First-principles data

At the HSE06+D3(BJ) level, laitakarite (Bi4Se3) (+2.4% uniaxial strain along [11-20], other dimensions held) shows an E(ε) − E(0) of 4.790 meV/atom and an axial stress under uniaxial loading (tensile positive) of 2.175 GPa.